formula & symmetry & system & method & remark & result \\
\hline
beta-trisilicon tetranitride & - & Ti interstitial & r²SCAN with HSE06 band edges & a lower state may be missing; less sure for a partly filled d or f shell; the host's gap may be too narrow & (2+/1+) double donor level above the valence band 2.69 eV; (2+/1+) double donor level below the conduction band 3.08 eV; (1+/0) donor level above the valence band 4.94 eV; (1+/0) donor level below the conduction band 0.82 eV; (0/1-) acceptor level above the valence band 5.32 eV; (0/1-) acceptor level below the conduction band 0.45 eV \\
Al substitutional at the Se site of freestanding single-layer 2H-WSe2 & - & - & rev-vdW-DF2 & such values missed their lab check & (1-/2-) double acceptor level above the valence band 2.25 eV; (1-/2-) double acceptor level below the conduction band -0.65 eV; position of the -1/-2 defect transition level relative to E_vac -3.06 eV \\
rutile germanium oxide & - & F interstitial & HSE06 & a lower state may be missing; the host's gap may be too narrow; this method missed its lab check & (1+/1-) transition level above the valence band 2.53 eV; (1+/1-) transition level below the conduction band 1.27 eV \\
ordered Sc0.125Al0.875N & Cm & Mo substitutional on Sc, alloy with ordered site occupancies & DD-RSH-CAM & less sure for a partly filled d or f shell; a charge may not be stable & (1-/2-) double acceptor level above the valence band 5.72 eV; (1-/2-) double acceptor level below the conduction band 0.29 eV \\
ferroelectric LiNbO3 & R3c & interstitial Cl & G₀W₀@r²SCAN + r²SCAN relaxation energies & a lower state may be missing; the guest may have taken a host atom's site; the host's gap is unsure; not converged with the cell's size; not checked against measurements & (3+/1+) transition level above the valence band 2.05 eV \\
polar orthorhombic zirconium oxide & - & As substitutional on Zr & DD-RSH-CAM & this method missed its lab check & (1+/1-) transition level above the valence band 3.24 eV; (1+/1-) transition level below the conduction band 3.23 eV \\
Sn substitutional at the Te site of freestanding single-layer 2H-MoTe2 & - & - & r²SCAN+rVV10 with spin–orbit coupling & such values missed their lab check & (1-/2-) double acceptor level above the valence band 1.36 eV; (1-/2-) double acceptor level below the conduction band -0.32 eV; position of the -1/-2 defect transition level relative to E_vac -3.59 eV \\
molybdenite (molybdenum(IV) sulfide) & P6_3/mmc & La substitutional on Mo & r²SCAN+rVV10 with HSE06 band edges & not converged with the cell's size; less sure for a partly filled d or f shell; a charge may not be stable; this method missed its lab check & (2-/3-) triple acceptor level above the valence band 1.36 eV; (2-/3-) triple acceptor level below the conduction band 0.11 eV \\
B-tantalum(V) oxide & - & C substitutional on Ta & HSE06 & the host's gap is unsure; not checked against measurements & (3+/2+) triple donor level above the valence band 1.13 eV; (3+/2+) triple donor level below the conduction band 3.63 eV \\
B20 ruthenium monosilicide & - & P substitutional on Si & r²SCAN with HSE06 band edges + a hydrogenic model with r²SCAN's band mass & an unsure finite-size correction; spin-orbit coupling matters here, and is left out; a level near a band edge may be too shallow; this method missed its lab check & (1+/0) donor level above the valence band 0.73 eV; (1+/0) donor level below the conduction band 0.01 eV \\
C & Fd-3m & Re on C's site & DD-RSH-CAM & not converged with the cell's size; spin-orbit coupling matters here, and is left out; less sure for a partly filled d or f shell & (0/1-) acceptor level above the valence band 3.32 eV; (0/1-) acceptor level below the conduction band 2.23 eV \\
NH on P's site in free-standing monolayer phosphorene & - & - & dielectric-dependent range-separated hybrid r²SCAN & such values missed their lab check & (1+/0) donor level above the valence band 0.26 eV; (1+/0) donor level below the conduction band 1.89 eV; position of the +1/0 defect transition level relative to E_vac -5.50 eV; (0/1-) acceptor level above the valence band 1.36 eV; (0/1-) acceptor level below the conduction band 0.79 eV; position of the 0/-1 defect transition level relative to E_vac -4.40 eV \\
a vacancy of Se beside a vacancy of Se across the layer in free-standing monolayer SnSe (puckered) & - & - & r²SCAN+rVV10 & an unsure charge correction; such values missed their lab check & (2+/0) transition level above the valence band 0.26 eV; (2+/0) transition level below the conduction band 1.13 eV; position of the +2/0 defect transition level relative to E_vac -4.40 eV \\
rutile tin(IV) oxide & - & Y substitutional on Sn & HSE06 & a lower state may be missing; the host's gap may be too narrow; not checked against measurements & (0/1-) acceptor level above the valence band 0.52 eV; (0/1-) acceptor level below the conduction band 2.34 eV \\
hafnium dioxide & Pca2_1 & C substitutional on Hf & HSE06 & the carriers may be the host's own; a charge may not be stable; the host's gap may be too narrow & (2+/0) transition level above the valence band 0.92 eV; (2+/0) transition level below the conduction band 5.16 eV \\
tungstic oxide & P2_1/c & N interstitial & HSE06 & a lower state may be missing; the host's gap is unsure; this method missed its lab check & (3+/1+) transition level above the valence band 2.23 eV; (3+/1+) transition level below the conduction band 0.87 eV; (1+/0) donor level above the valence band 2.52 eV; (1+/0) donor level below the conduction band 0.58 eV \\
4H-carborundum & P6_3mc & Mo substitutional on Si, substitutional site 2a, coordination number 4 with C ligands, mean bond length at the site 1.88 Å & HSE06 & less sure for a partly filled d or f shell; the host's gap may be too narrow & (2+/1+) double donor level above the valence band 0.55 eV; (2+/1+) double donor level below the conduction band 2.59 eV; (1+/0) donor level above the valence band 1.19 eV; (1+/0) donor level below the conduction band 1.95 eV \\
calcium difluoride & Fm-3m & Ti interstitial & r²SCAN with HSE06 band edges & a lower state may be missing; less sure for a partly filled d or f shell; the host's gap may be too narrow & (1+/0) donor level above the valence band 8.45 eV; (1+/0) donor level below the conduction band 1.00 eV \\
diamond cubic elemental silicon & - & Au interstitial, total magnetization (μB): 0 for q = +1, 1 for q = 0 & HISS & one charge is never the lowest (negative U); this method missed its lab check & (1+/0) donor level above the valence band 1.26 eV; (1+/0) donor level below the conduction band 0.16 eV \\
As2Se3 & C2/m & interstitial W & DD-RSH-CAM & a lower state may be missing; spin-orbit coupling matters here, and is left out; less sure for a partly filled d or f shell; this method missed its lab check & (4+/2+) transition level above the valence band 0.45 eV; (4+/2+) transition level below the conduction band 0.49 eV \\
interstitial oxygen in amorphous indium gallium zinc oxide (In:Ga:Zn = 3:1:1) & - & site giving a peroxo group in the 0 state, bound through one O to two In at 2.19 and 2.25 Å and through the other to Zn at 2.05 Å and In at 2.23 Å & r2SCAN & a learned potential made the glass; not checked against measurements, and a related check on crystals missed; one site in one model; includes a lasting rearrangement of the glass & (0/2-) transition level above the valence band 0.61 eV \\
ordered Hf0.5Zr0.5O2 & Pc & W substitutional on Hf adjacent to a native O interstitial, atomically ordered alloy, global-minimum geometry for each charge state q & r2SCAN & not checked against measurements & (2+/0) transition level above the valence band 1.03 eV; dε(+2/0)/dP, referenced to the VBM 9 meV/GPa; pressure coefficient of EC − ε(+2/0) 4 meV/GPa \\
N_O in amorphous In-Ga-Zn-O (In:Ga:Zn = 2:3:1) & - & at an O site originally bonded to Ga at 1.86 Å, In at 2.05 Å, Ga at 2.23 Å & HSE06 & a learned potential made the glass; not checked against measurements, and a related check on crystals missed; one site in one model; may include the glass's own relaxation & (1+/1-) transition level above the valence band 1.86 eV \\
w-aluminium nitride & - & Pd substitutional on Al & HSE06 & less sure for a partly filled d or f shell; the host's gap may be too narrow & (2-/3-) triple acceptor level above the valence band 4.37 eV; (2-/3-) triple acceptor level below the conduction band 1.23 eV \\